r2SCAN+rVV10 gives the reaction O-H* + ZnEt2 → O-ZnEt* + C2H6 (first ligand exchange) on TiN(111) with a complete O layer at the next N layer's sites and H on 1/3 of the O (0.93 nm² cell) a bond distance of the new Zn-O bond in the product state of 2.24 Å.